orthorhombic Be4TeSe3 [Pmn2_1, No. 31] by DD-r²SCANH with spin-orbit coupling -> theoretical band gap 4.01 eV
ScRe3Al6B2 [P6/mmm] by r2SCAN -> ρ_calc 7.80 g/cc, cohesive energy of the solid 5.24 eV per atom, DOS(E_F) 0.387 per eV per atom